With PBEsol, we obtain for Hf₃Zr₃N₂ (space group R32) (6 GPa) a mean atomic volume of 16.6 Å^3/atom.